DFT results

When a (310) slab of N4NbZr3 (space group Pm-3m) is calculated with r²SCAN, the surface energy is 1.95 J/m². We ran r²SCAN on a (0001) slab of AlB4Mg2O (space group R-3m) and found that its surface energy is 1.94 J/m². When the (112) surface of Sr8As5Br (space group I-4) is calculated with r2SCAN+rVV10 (remark: may be polar), the surface energy is 0.78 J/m². When a (101) slab of CaBe2Ge2-type Ir2PrSi2 is calculated with r²SCAN, the surface energy is 1.77 J/m². When a (210) slab of ITeW (space group F-43m) is calculated with r2SCAN+rVV10, the surface energy is 0.43 J/m². When the (110) surface of CaSn2S4 (space group Cmmm) is calculated with r2SCAN+rVV10 (remark: perhaps lowered by a distortion), the surface energy is 0.26 J/m². We ran r²SCAN on a (001) slab of CoGa8Ni (space group P4/mmm) (spin polarisation off) and found that its surface energy is 0.72 J/m². When the (001) surface of Sr3Pd2Cu4As6 (space group I-4m2) is calculated with r²SCAN, the surface energy is 0.76 J/m².